First-principles data

crystal & space group & case & method & remark & isotropic HFCC of gold-197 [MHz] & ¹⁹⁷Au anisotropic hyperfine coupling b (A$_{∥}$ = a + 2b) [MHz] \\
\hline
zinc-blende SiGe & F-43m & Au on Si's site, an ordered alloy, charge 0, spin 1/2, about Cs symmetry, nucleus: Au with 4 Ge at 2.43 to 2.51 Å, part of the defect, 2.5 Å from the atom with the most spin & DFT-HSE06 & transition-metal guests' couplings missed their lab check; not the lowest state that a search found; the ground state is unsure; sensitive to the k-mesh; rough, as it's sensitive to the k-mesh; the orbital term is left out, and may be large & -38.5 & -17.6 \\
beta-gallium oxide & - & Au$_{Ga}$, charge -1, spin 1/2, on the Ga site with 6 O at a mean 2.00 Å, about C1 symmetry, nucleus: Au with 5 O at 2.09 to 2.42 Å, part of the defect and with the most spin & r²SCAN on HSE06 geometries & transition-metal guests' couplings missed their lab check; the orbital term is left out, and may be large & -183 & -25.0 \\